formula	system	functional	remark	result
gas-phase reaction InMe2(OMe) → InMe(OMe) + Me	-	PBE0-D3(BJ)	not checked against measurements	ΔH_diss(298 K) of the bond 250.3 kJ/mol; reaction entropy at 298 K and 1 bar 161 J/(mol K)
the reaction AlHI2* → AlI2* + H* on Al/Ir-terminated IrAl(110)	-	harmonic transition-state theory on RPBE//rev-vdW-DF2	-	common logarithm of the rate constant of the back reaction in s⁻¹ per site, at 300 °C and unit coverages 10.8; log10 of the reaction probability per gas-surface collision at 300 °C 0.0
diffusion of the Si self-interstitial along the coincidence interface of Si-terminated NiSi2(111) with Si-terminated 3C-SiC(111)	surface cell ratio 9:13, misorientation 13.9°, ε1 = 2.9% and ε2 = 2.9% in SiC	r2SCAN meta-GGA	this method missed its lab check; an idealized interface; a path might leave an antisite behind; the defect's lowest form includes an antisite, and might come apart	minimum migration barrier over directions, relative to the bulk value 0.82 eV; migration barrier in the easiest direction minus the bulk's, plus the segregation energy -1.89 eV
gas-phase dissociative ionization e⁻ + BMe2(OEt) → BMe2⁺ + OEt + 2 e⁻	-	B2GP-PLYP-D3(BJ)//ωB97X-D3(BJ)	not checked against measurements; a structure keeps a stray imaginary mode	E_th (thermochemical, 0 K) 11.79 eV